Computed values

Formula  Case  Method  Remark  Result
H₂* dissociation to 2 H* on Mo(321) pre-covered with 7.2 C atoms/nm²  1.11 nm² cell  r2SCAN+rVV10//rev-vdW-DF2  not checked against measurements; the surface itself rearranges  surface reaction energy ΔE, each adsorbate in its own cell -0.92 eV
LaF₃ (0001)  ligand transfer F* + SiCl2(CH3)2 → Cl* + SiFCl(CH3)2, which hands Cl to a top La atom (originally bonded to 9 F), 1.33 nm² cell  HSE06-D3(BJ)//r2SCAN+rVV10  not checked against measurements; other bonds change too  reaction energy at infinite separation of both reactants and products -0.62 eV; reaction energy with products still adsorbed, relative to the separated reactants -1.47 eV; E_des of the gaseous product 0.86 eV
amorphous Y2O3  reaction Y-O + HF → Y-F + H-O of one molecule with one Y-O bond, at one 2.32 Å bond picked for a low transition state, with the attacked Y bonded to 6 O, and the leaving O to 3 Y at angles of 96° and 131° to the bond  rev-vdW-DF2 on r2SCAN+rVV10 geometries  the same calculation in r2SCAN+rVV10 missed its lab check on reaction energies; a learned potential made the glass; other bonds change too; the search is unsure in glasses with a metal; the molecule falls apart with no barrier  overall reaction energy from the free gas molecule and guest-free glass to the product (negative if downhill) -1.87 eV
H₂ dissociation (H₂* → 2 H*) on Rh(111) with 2.5 preadsorbed Cp ligands per nm²  1.57 nm² cell  r2SCAN+rVV10//rev-vdW-DF2  not checked against measurements; an adsorbed state may be short-lived; the slab's lower magnetic state isn't used  surface reaction energy ΔE, each adsorbate in its own cell -0.73 eV
Si₀.₅Ge₀.₅(100)-(2×1), with one Cl on each dimer atom  etch step (*Si)GeCl3 + *Si-Cl → *Si-*Si + GeCl4(g), where the two that stay were already bonded before the step (GeCl4 leaving, with a neighbour's Cl; once the site has reacted with 2 Cl2), at a site where one Ge atom starts bonded to Cl at 2.17, Cl at 2.17, Cl at 2.17, Si at 2.52 Å, 1.22 nm² cell  r2SCAN+rVV10  this method missed its lab check on desorption; includes the strain of a crowded layer; one random arrangement of the alloy  net reaction energy after product desorption 0.36 eV; E_des of the gaseous product 0.35 eV
surface reaction CH₃CH(ads) + O(ads) → CH₃C(ads) + OH(ads) on Ru(0001)  -  rev-vdW-DF2  not checked against measurements  surface reaction energy ΔE, each adsorbate in its own cell 0.00 eV
CH₃NH(ads) → CH₃N(ads) + H(ads) on RhAl(110) with mixed Al/Rh termination  -  r2SCAN+rVV10//rev-vdW-DF2  not checked against measurements  surface reaction energy ΔE, each adsorbate in its own cell -0.26 eV
reaction WH2Cp2* → WH2(Cp)* + (Cp)* on W(110)  -  RPBE//rev-vdW-DF2  this method puts whole depositions too far uphill  surface reaction energy ΔE, each adsorbate in its own cell -0.63 eV
elementary step CH₄* + * → CH₃* + H* on Pt(111)  -  rev-vdW-DF2  not checked against measurements  surface reaction energy ΔE, each adsorbate in its own cell -0.12 eV
carbon-depositing step CCN* → CN* + C* on silicon-terminated Mo₃Si(110)  -  rev-vdW-DF2  not checked against measurements  surface reaction energy ΔE, each adsorbate in its own cell 0.94 eV
bare C54-TiSi2(001)  reaction Mo(MeCp)(CO)2(NO) → Mo(MeCp)(CO)2* + NO* (Mo(MeCp)(CO)2(NO) = dicarbonyl(methylcyclopentadienyl)(nitrosyl)molybdenum), 1.57 nm² cell  r2SCAN+rVV10  not checked against measurements; the slab has a lower form  energy change of reaction from isolated reactants to adsorbed products -5.42 eV
CH₃C(CH₂)NC(ads) → CH₃C(CH)NC(ads) + H(ads) on NiSi(111) with mixed Ni/Si termination  -  rev-vdW-DF2  not checked against measurements; the surface itself rearranges  surface reaction energy ΔE, each adsorbate in its own cell 0.13 eV
amorphous HfO₂ film surface with an areal OH density of 6.7/nm²  reaction [C4H9S]* + HfI4 → I* + [C4H9S]HfI3 at a full inhibitor layer of butanethiol (bound by BuSH + OH* → C4H9S* + H2O; 3.3 per nm²), 1.19 nm² cell  ωB97M-V//r2SCAN+rVV10  not checked against measurements; in the adsorbed product the ligand only bridges to the surface; one patch of a glass that a learned potential made  energy change of reaction from isolated reactants to adsorbed products -1.25 eV
surface reaction CH₃C(C)CH(a) → CH₃CC(a) + CH(a) over Al-terminated TiAl(110) (γ phase)  -  RPBE//rev-vdW-DF2  not checked against measurements  surface reaction energy ΔE, each adsorbate in its own cell -0.18 eV
cyclo[CH₂CH₂CH₂CH₂CH](ads) → cyclo[CH₂CH₂CH₂CHCH](ads) + H(ads) over Si-terminated CoSi₂ (111)  -  r2SCAN+rVV10//rev-vdW-DF2  not checked against measurements  surface reaction energy ΔE, each adsorbate in its own cell 0.23 eV
reaction SiN(C(CH3)(NCH3))(CH3)* → Me-amd* + Si* on Ru/Si-terminated CsCl-type RuSi(110)  Me-amd: N,N'-dimethylacetamidinate  r2SCAN+rVV10//rev-vdW-DF2  not checked against measurements  surface reaction energy ΔE, each adsorbate in its own cell 0.13 eV
formation of Co(TMEDA)Cl* and AlClI₃* from Co(TMEDA)Cl₂* and AlI₃* over Al/Co-terminated CoAl(110)  tmeda: tetramethylethylenediamine  rev-vdW-DF2  this method puts whole depositions too far uphill; an adsorbate has partly split  surface reaction energy ΔE, each adsorbate in its own cell 0.08 eV
reaction Mo((CH3)3CN)(NH3)* → Mo((CH3)3CN)* + NH3* on Mo/N-terminated β-Mo2N(001)  -  optB88-vdW//rev-vdW-DF2  this method puts whole depositions too far uphill; the program warned about an electronic state  surface reaction energy ΔE, each adsorbate in its own cell -0.05 eV
otherwise H-covered Si(001)-2×1  reaction InCl3(g) → InCl2* + Cl* (dissociative adsorption) at the two atoms of one dimer (bare Si and bare Si), 2.36 nm² cell  r2SCAN+rVV10  not checked against measurements  ΔE_rxn (separated reactants → product) -3.11 eV
clean (111) surface of copper  reaction Ru(dmbd)(CO)3 → Ru(dmbd)(CO)2* + CO* (Ru(dmbd)(CO)3 = tricarbonyl(2,3-dimethylbutadiene)ruthenium) at a full inhibitor layer of pyridine (bound by pyridine → C5H4N* + ½ H2; 4.7 per nm²), less one molecule per cell,, 1.48 nm² cell  rev-vdW-DF2//r2SCAN+rVV10  not checked against measurements  energy change of reaction from isolated reactants to adsorbed products -0.09 eV
hydroxylated m-ZrO₂(-111) surface (4.5 bridging OH/nm²)  reaction C4H9S* + H2 → BuSH + H* at a full inhibitor layer of butanethiol (bound by BuSH + OH* → C4H9S* + H2O; 3.0 per nm²), 1.33 nm² cell  r2SCAN+rVV10  this method missed its lab check on layers' densities and losses; the reference surface relaxed to a lower form; the surface rearranged as it relaxed  energy change of reaction from isolated reactants to adsorbed products 0.74 eV; reaction energy including product desorption, relative to the separated reactants 1.93 eV; by-product desorption energy 1.19 eV
amorphous SiO₂ film surface with an areal OH density of 4.1/nm²  reaction [CHO2]* + HfCl4 → Cl* + [CHO2]HfCl3 at a full inhibitor layer of HCOOH (bound by HCOOH + OH* → CHO2* + H2O; 4.1 per nm²), less one molecule per cell,, 1.45 nm² cell  HSE06-D3(BJ)//r2SCAN+rVV10  not checked against measurements; one patch of a glass that a learned potential made; the slab has a lower form  energy change of reaction from isolated reactants to adsorbed products -0.90 eV; reaction energy including product desorption, relative to the separated reactants 0.20 eV
Si₃H₈(a) + Cl(a) → SiH₃SiH₂SiH₂(a) + HCl(a) on NiSi₂(111) (Si-terminated)  -  r2SCAN+rVV10//rev-vdW-DF2  not checked against measurements  surface reaction energy ΔE, each adsorbate in its own cell 0.68 eV
OH/NH-covered β-Si₃N₄(0001), with 6.0 OH nm⁻² and 6.0 NH nm⁻²  reaction O-H* + MoF6 → O-MoF5* + HF, 1.50 nm² cell  r2SCAN+rVV10  not checked against measurements; the slab has a lower form  energy change of reaction from isolated reactants to adsorbed products -0.45 eV; reaction energy including product desorption, relative to the separated reactants -0.18 eV; by-product desorption energy 0.26 eV
the reaction SiH3N(CH3)2* → SiH2N(CH3)2* + H* on Si-terminated TaSi2(10-12)  -  RPBE//rev-vdW-DF2  not checked against measurements  surface reaction energy ΔE, each adsorbate in its own cell -0.45 eV
the reaction CH3C(CH2)NC(CH3)N* → CH3C(CH)NC(CH3)N* + H* on Al/Ni-terminated NiAl(110)  -  RPBE//rev-vdW-DF2  not checked against measurements  surface reaction energy ΔE, each adsorbate in its own cell 0.38 eV
the reaction Ti(NH)F2* → Ti(HF)NF* on N/Ti-terminated TiN(100)  -  rev-vdW-DF2  this method puts whole depositions too far uphill  surface reaction energy ΔE, each adsorbate in its own cell 2.66 eV
amorphous Si₂N₂O functionalized with NH₂ at 1.7/nm², OH at 3.4/nm² and NH at 3.4/nm²  reaction O-H* + PCl3 → O-PCl2* + HCl, 1.18 nm² cell  optB88-vdW//r2SCAN+rVV10  not checked against measurements; its edge-sharing tetrahedra may be unusually reactive; one patch of a glass that a learned potential made; the adsorbed by-product has given its proton to another atom; the slab has a lower form  energy change of reaction from isolated reactants to adsorbed products -1.31 eV; by-product desorption energy 0.90 eV
formation of HBr* and Al* from AlBr* and H* on the Al-terminated Al₃Ta (110) facet  -  r2SCAN+rVV10//rev-vdW-DF2  this method puts whole depositions too far uphill; the surface itself rearranges  surface reaction energy ΔE, each adsorbate in its own cell 1.12 eV
otherwise clean GaN(10-10) surface  reaction CH3* + H* → CH2* + H2(g) (elimination from an adsorbed fragment; the group's H leaves with the other site's H) at two bonded surface atoms (Ga-CH3 and N-H), 1.32 nm² cell  ωB97M-V//r2SCAN+rVV10  not checked against measurements  best-site reaction energy, products separated 2.76 eV
the reaction Hacac* → acac* + H* on Al-terminated RuAl(100)  Hacac: acetylacetone (enol), acac: acetylacetonate  RPBE//rev-vdW-DF2  not checked against measurements  surface reaction energy ΔE, each adsorbate in its own cell -0.14 eV
reaction Ir(acac)* + O* → Ir(CH3C(O)CC(CH3)O)* + OH* on Ir(211)  acac: acetylacetonate  RPBE//rev-vdW-DF2  this method puts whole depositions too far uphill  surface reaction energy ΔE, each adsorbate in its own cell 0.23 eV